Calculated properties

Calculations on the gas-phase ligand exchange Ru(CH3)Cp(CO)2 + Al(CH3)3 → Ru(CH3)2(CO)2 + Al(CH3)2Cp with ωB97M-V//ωB97X-D3(BJ) yield a ratio of the Eckart tunneling-corrected to the uncorrected rate constant for the highest TS at 100 °C of 1, a ratio of the Eckart tunneling-corrected to the uncorrected rate constant for the highest TS at 200 °C of 1, a ratio of the Eckart tunneling-corrected to the uncorrected rate constant for the highest TS at 300 °C of 1 and a ratio of the Eckart tunneling-corrected to the uncorrected rate constant for the highest TS at 400 °C of 1. With ωB97M-V//ωB97X-D3(BJ), we obtain for the gas-phase protolysis Hf(CH3O)3(NH2) + NH3 → Hf(CH3O)2(NH2)2 + CH3OH a ratio of the Eckart tunneling-corrected to the uncorrected rate constant for the highest TS at 100 °C of 1, a ratio of the Eckart tunneling-corrected to the uncorrected rate constant for the highest TS at 200 °C of 1, a ratio of the Eckart tunneling-corrected to the uncorrected rate constant for the highest TS at 300 °C of 1 and a ratio of the Eckart tunneling-corrected to the uncorrected rate constant for the highest TS at 400 °C of 1. Calculations on the metathesis reaction SiH2I2 + SnCl4 → SiHClI2 + SnHCl3 in the gas phase with ωB97M-V//ωB97X-D3(BJ) yield a ratio of the Eckart tunneling-corrected to the uncorrected rate constant for the highest TS at 100 °C of 1, a ratio of the Eckart tunneling-corrected to the uncorrected rate constant for the highest TS at 200 °C of 1, a ratio of the Eckart tunneling-corrected to the uncorrected rate constant for the highest TS at 300 °C of 1 and a ratio of the Eckart tunneling-corrected to the uncorrected rate constant for the highest TS at 400 °C of 1. With ωB97M-V//ωB97X-D3(BJ), we obtain for the vapor-phase conversion of TaI5 to Ta(CH3N(CH3)NH)I4 by protonolysis with (CH3)2NNH2 (byproduct HI) a ratio of the Eckart tunneling-corrected to the uncorrected rate constant for the highest TS at 100 °C of 1, a ratio of the Eckart tunneling-corrected to the uncorrected rate constant for the highest TS at 200 °C of 1, a ratio of the Eckart tunneling-corrected to the uncorrected rate constant for the highest TS at 300 °C of 1 and a ratio of the Eckart tunneling-corrected to the uncorrected rate constant for the highest TS at 400 °C of 1.